{"formula": "grain boundary diffusion of P in bcc Mo along the Σ3(112)[1-10] symmetric tilt boundary", "xc": "r2SCAN", "remark": "this method missed its lab check", "energy change on segregation from the lowest-energy site in bulk Mo (negative if energetically favourable) [eV]": -0.47}